Within TASK, interstitial H near the interface of amorphous SiO2 on amorphous InGaZnO4 (4.1 Å into the amorphous SiO2 from interface 2, bonded to 1 O at charge +1, bonded to 1 Si at charge -1) (remark: one site in one model; one charge is only metastable; not converged with the cell's size; the same calculation in HSE06 missed its lab check) is found to have a transition level above valence band of amorphous InGaZnO4 (+1/-1) of 2.58 eV.
substitutional Mg on an Ga site near the amorphous Al₂O₃/amorphous InGaZnO₄ interface (2.3 Å into the a-InGaZnO₄ from interface 1) was studied in HISS (remark: one site in one model; a metastable level in HSE06; the same calculation in HSE06 missed its lab check), where its transition level above valence band of amorphous InGaZnO4 (0/-1) equals 1.62 eV.